r2SCAN gives intermetallic Ni4IrCu3 [No. 13] a formation energy of 0.06 eV/atom.
r2SCAN gives intermetallic Ru4Ir3 [No. 176] a formation energy of -0.04 eV/atom.
r²SCAN+rVV10 predicts that Rb2NbCl6 (rubidium niobium chloride) [No. 139] has a formation energy of -2.01 eV/atom. In experiments on Rb2NbCl6 (Fm-3m), the formation enthalpy is -1619 kJ/mol.
r2SCAN gives ScY3C2Te2 [No. 156] a formation energy of -1.06 eV/atom.
r2SCAN predicts that Ti4GeN2S [No. 187] has a formation energy of -1.52 eV/atom.
r2SCAN gives intermetallic ScPdSn [No. 189] a formation energy of -0.81 eV/atom.
r2SCAN gives Ta3C2 [R-3c] a formation energy of -0.65 eV/atom.
r2SCAN gives BaTaVO6 (barium tantalum vanadium oxide) [No. 143] a formation energy of -3.00 eV/atom.
r2SCAN predicts that intermetallic Mg3Sn2 [No. 167] has a formation energy of -0.15 eV/atom.
r2SCAN gives Ti2Nb3Pd [P-1] a formation energy of -0.13 eV/atom.
r²SCAN+rVV10 predicts that C12H19Cl3N2O [P1] has a formation energy of -0.25 eV/atom.
r2SCAN gives intermetallic Pd2Cu8Zn [No. 2] a formation energy of -0.10 eV/atom.
r²SCAN+rVV10 predicts that C5H7N3O2S [No. 14] has a formation energy of -0.09 eV/atom.
r2SCAN gives intermetallic Sr3ZnIn3 [No. 12] a formation energy of -0.49 eV/atom.
r2SCAN predicts that MnPtSi (manganese platinum silicide) [No. 187] has a formation energy of -0.59 eV/atom.
r2SCAN predicts that Li3CuP3 (lithium copper phosphide) [No. 12] has a formation energy of -0.56 eV/atom.
r2SCAN predicts that BiCs3Sb2O6 [No. 164] has a formation energy of -1.57 eV/atom.
r²SCAN+rVV10 predicts that Sn2SbSe [No. 99] has a formation energy of -0.21 eV/atom.
r2SCAN gives intermetallic Mn2Pt9Bi [No. 123] a formation energy of -0.35 eV/atom.
r²SCAN+U predicts that NpO2H2Cl [No. 11] has a formation energy of -2.18 eV/atom.
r2SCAN gives MgAgAu6 [P-6m2] a formation energy of -0.22 eV/atom.
r2SCAN predicts that Sr2Rh4AgSb3 (strontium rhodium silver antimonide) [No. 115] has a formation energy of -0.66 eV/atom.
r2SCAN predicts that Ti2Fe3Si4 (titanium iron silicide) [No. 64] has a formation energy of -0.48 eV/atom.
r²SCAN+U gives Fe2Cu4Y2Sr4O15 [No. 69] a formation energy of -2.24 eV/atom.
r2SCAN gives Mg2HfZr [P4mm] a formation energy of -0.01 eV/atom.
r2SCAN predicts that CdCo2Se4 (cadmium cobalt selenide) [No. 227] has a formation energy of -0.41 eV/atom.
r²SCAN+rVV10 gives K2SeCl8 [No. 12] a formation energy of -1.09 eV/atom.
r2SCAN gives LaMn4Si2 (lanthanum manganese silicide) [No. 65] a formation energy of -0.41 eV/atom.
r²SCAN+rVV10 predicts that Cs2Ce2ScS6 (cesium cerium scandium sulfide) [No. 12] has a formation energy of -2.06 eV/atom.
r2SCAN gives K2BO3 [No. 194] a formation energy of -2.01 eV/atom.
r2SCAN predicts that intermetallic Ta2Ru3 [No. 139] has a formation energy of -0.30 eV/atom.
r2SCAN predicts that intermetallic MgAu6Sn [No. 123] has a formation energy of -0.18 eV/atom.